| Compound | Case | Theory | Remark | Highest normal-mode frequency (harmonic) [cm-1] |
|---|---|---|---|---|
| aqueous [CrO3(C2H4O2)] | tetrahedral, singlet, ligand bound by 1 carboxyl O, protonated at carboxyl O; ligand, in any protonation state: acetate | B3LYP-D4/C-PCM with no outer waters | - | 3417 |
| aqueous species SnI(H₂O)₅⁺ | pentagonal pyramidal, singlet | B3LYP-D4/C-PCM with no outer waters | a structure keeps a stray imaginary mode | 3834 |